With HISS, we obtain for FeScC$_2$ (Amm2, No. 38) (+1.6% biaxial strain in the (001) plane, other dimensions held) a net magnetization of 0.47 μB/atom.
With DFT-HSE06, we obtain for Rb$_3$K$_3$H$_4$Cl$_2$ (C2, No. 5) an average electron effective mass of 0.62 m₀.
With BEEF-vdW, we obtain for RuTiTaO6 (P42nm) (-1% biaxial strain in the (001) plane) a net magnetization of 0.11 μB/atom.
Calculations on Mg$_5$Se$_4$Te (R3m, No. 160) with DFT-HSE06 yield a calculated direct gap E$_g$,dir of 2.388 eV.
Calculations on SbAs$_3$S$_4$Te$_2$ (Cm, No. 8) (on the lattice of SbGa3S4Te2) with DFT-HSE06 yield a calculated direct gap E$_g$,dir of 1.105 eV and a m$_h$* (harmonic average over directions) of 0.818 m₀.
Calculations on Al6AsP5 (Cm) (-1% uniaxial strain along [001]) with LAK yield a m$_h$* (harmonic average over directions) of 0.404 m₀.
With DFT-r2SCAN, we obtain for FeMnYGe$_2$ (I-4m2, No. 119) (+0.75% biaxial strain in the (001) plane) a density of states within about 0.2 eV of the Fermi energy of 0.550 states/eV per atom, a spin polarization near the Fermi level of -36.62 % and a highest spin magnetic moment among all atomic sites of 3.542 μ_B.
With PET-MAD-S 1.6 (machine-learned potential), we obtain for Zn$_3$Cd$_3$S$_2$Se$_4$ (P3m1, No. 156) a VRH shear modulus G of 20.82 GPa, a modulus of elasticity (Hill average) of 55.76 GPa, an elastic tensor component C$_{11}$ of 85.04 GPa, an elastic tensor component C$_{12}$ of 44.29 GPa, an elastic tensor component C$_{13}$ of 38.50 GPa and an elastic tensor component C$_{33}$ of 107.8 GPa.
Calculations on C$_4$Cl$_3$CoO$_4$Ge (R3, No. 146) with r2SCAN+D3(BJ) yield a mean atomic volume of 19.1 Å³/atom.
Calculations on boron monoselenide (BSe) (P6$_3$/mmc, No. 194) with RPA@r2SCAN yield an enthalpy of formation of 1.00 eV atom⁻¹.
With DFT-PBEsol, we obtain for AuCoCaSi$_2$ (I-4m2, No. 119) an elastic tensor component C$_{13}$ of 88.71 GPa, an elastic tensor component C$_{33}$ of 207.2 GPa, an elastic tensor component C$_{44}$ of 68.10 GPa, a highest spin magnetic moment among all atomic sites of 0.941 μ_B, a Poisson's ratio from the Hill-averaged bulk and shear moduli of 0.281 and a longitudinal sound velocity v$_l$ (polycrystalline) of 5.204 km s⁻¹.
With r2SCAN+D4, we obtain for C$_{10}$H$_{10}$F$_6$IN$_2$P (C2/m, No. 12) (-1.5% biaxial strain in the (100) plane) (remark: doubtful) a m$_h$* (harmonic average over directions) of 1.726 m₀.
With DFT-r2SCAN, we obtain for In$_3$S$_4$ (Cmmm, No. 65) (-3% uniaxial strain along [010], other dimensions held) (remark: doubtful) an energy difference ΔE with respect to the unstrained lattice of 8.593 meV/atom.
With SevenNet-l3i5 (machine-learned potential), we obtain for Ag$_2$BaGe$_3$ (P6/mmm, No. 191) a VRH shear modulus G of 4.64 GPa, a modulus of elasticity (Hill average) of 13.56 GPa, an elastic tensor component C$_{11}$ of 62.46 GPa, an elastic tensor component C$_{12}$ of 56.48 GPa, an elastic tensor component C$_{13}$ of 46.41 GPa and an elastic tensor component C$_{33}$ of 100.2 GPa.
Calculations on VHf$_5$C$_6$ (C2/m, No. 12) with PET-OMAD-S (machine-learned potential) yield a VRH shear modulus G of 166.6 GPa, a modulus of elasticity (Hill average) of 405.0 GPa, a Poisson's ratio from the Hill-averaged bulk and shear moduli of 0.216, a longitudinal sound velocity v$_l$ (polycrystalline) of 6.173 km s⁻¹, a transverse sound velocity v$_t$ of the polycrystalline aggregate of 3.716 km s⁻¹ and a θ$_D$ from the mean sound velocity of 539.7 K.
With HISS, we obtain for In$_3$Nb$_5$ (Cmmm, No. 65) a calculated E$_g$ of 0.00 eV.
Calculations on Ge$_2$Sb$_2$Se$_5$ (P-3m1, No. 164) (P-3m1 order with 14% unlike pairs) with revTPSS (remark: doubtful: it includes the strain energy of another functional's geometry) yield an energy relative to the P-3m1 ordering with 29% unlike pairs of 27.56 meV/atom.
Calculations on PtCr$_2$WC (P4/mmm, No. 123) (+0.5% biaxial strain in the (001) plane) with DFT-HSE06 yield a mean atomic volume of 13.0 Å³/atom.
Calculations on HfNbO₄ (P4̄2₁m) with DFT-PBEsol yield an enthalpy of formation of -3.00 eV atom⁻¹.
With DFT-HSE06, we obtain for Zr4Au4AlGa3 (P-43m) an onset energy of strong light absorption (abs. coeff. 10/μm) of 1.264 eV, an optical reflectance for 589 nm light of 46.01 %, a real part of the complex refractive index at 589 nm of 4.870, an absorption index k at 589 nm of 1.275 and an absorption index k at 193 nm of 1.992.
Calculations on SnTiS$_2$Se$_2$ (C2/m, No. 12) with DFT (LDA) yield a density of states within about 0.2 eV of the Fermi energy of 0.241 states/eV per atom.
Calculations on ScAgSe2 (R-3m) with DFT-HSE06 yield a calculated direct gap E$_g$,dir of 2.568 eV.
As measured, Na2O (Fm-3m) has a formation enthalpy of -415.9 kJ/mol (298 K). With LAK, we obtain for sodium oxide (Na$_2$O) (Pnma, No. 62) (remark: doubtful: it includes the strain energy of another functional's geometry) an enthalpy of formation of -1.39 eV atom⁻¹.
Calculations on Ta2SnSe4 (Imm2) (+2.4% biaxial strain in the (100) plane) with DFT-PBEsol yield a density of states within about 0.2 eV of the Fermi energy of 0.385 states/eV per atom, an energy difference ΔE with respect to the unstrained lattice of 8.763 meV/atom and a direction-averaged in-plane stress σ$_{ip}$ (positive for tension) of 2.470 GPa.